First-principles data

* Ir2 Sc1 Si2 (space group P21/c, no. 14): r2SCAN theoretical energy gap 0.00 eV
* Cl1 Eu2 H3 S3 (space group Pm, no. 6), gap: HSE06, wavelength: 589, thickness: 500: r2SCAN+rVV10 with independent particles and HSE06's gap, where absorption reaches 1 per μm optical absorption edge taken at α = 1 μm⁻¹ 2.53 eV
* vanadium(IV) oxyfluoride (space group P3121, no. 152): PBE average volume per atom 13.5 Å³/atom
* chlorothiodithiazyl chloride (space group P21, no. 4): r2SCAN+D4 average volume per atom 21.4 Å³/atom
* F1 O5 Re2 (space group Cmmm, no. 65): r2SCAN bulk modulus B 233 GPa
* Br4 Cl8 K3 Mn3 (space group P-1, no. 2): PBE mass density 2.68 g/cm3, formation energy ΔEcp relative to the most competing phases 13 meV atom⁻¹, crystal binding energy relative to isolated atoms 2.99 eV/atom
* HgHfF6 (space group R-3): r2SCAN0 magnetization M 0.00 μB per atom
* Cu1 K1 Mn1 Se2 (space group I-4m2, no. 119): r2SCAN+rVV10 magnetization M 0.00 μB per atom
* Fe3 O6 V1 (space group R3, no. 146): r2SCAN+U maximum local magnetic moment 3.90 Bohr magnetons, saturation magnetic polarisation Js 0.34 T, FM stabilisation energy against the most favourable competing order -212 meV per magnetic atom
* Br1 Mg1 S2 Sb1 (space group C2/m, no. 12): HSE06 theoretical minimum vertical gap between the valence and conduction bands 2.70 eV
* Ta5Zn18 (space group Pmmm), no spin: r2SCAN ΔHf -0.03 eV/atom
* CsLiPtSe3 (space group C2/m): PBE theoretical energy gap 0.32 eV